First-principles data

Calculations on ScGaO3 (R32) with DFT-PBE (remark: doubtful: it includes the strain energy of another functional's geometry) yield an energy relative to the ordered R3c structure of 6.597 meV per atom.

Calculations on lithium niobate (R-3) (R3 ordering, 57% unlike pairs) with SevenNet-0 (machine-learned potential) yield an energy relative to the ordered R3c structure of 93.62 meV per atom.